Simulation summary

Compound  System  Functional  Remark  ¹⁷O NMR quadrupolar coupling parameter C_Q [MHz]
InGaZnO4 (amorphous)  O atom (bonded to 3 In; 3.96 Å from the defect) at interstitial H (charge -1; as a hydroxyl; nearest metals Zn at 2.3 Å, Ga at 2.3 Å, In at 2.6 Å, Ga at 2.7 Å and Ga at 3.2 Å)  LAK on r²SCAN geometries  such values missed their lab check; a learned potential made the glass; it may ionize in a larger cell; metals trap two of the electrons, and in HSE06 such forms are almost never as stable as charge +1; includes a lasting rearrangement of the glass; the sign means little, as η is near 1  4.19